Simulation summary

DFT-HSE06 gives an interstitial C atom close to the interface between SiO2 and 4H-SiC(11-20) (0.9 Å from interface 1 in the amorphous SiO2 layer, with 1 C and 2 Si nearest neighbors at charge +2 versus 1 C and 2 Si at charge -2) (remark: one site in one model; includes a wider rearrangement of the stack; the defect moves or rebonds away from this site; not converged with the cell's size; this method missed its lab check) a transition level above valence band of 4H-SiC (-1/-2) of 2.89 eV, a transition level below conduction band of 4H-SiC (-1/-2) of 0.25 eV, a transition level above valence band of amorphous SiO2 (-1/-2) of 5.28 eV and a transition level below conduction band of amorphous SiO2 (-1/-2) of 2.20 eV.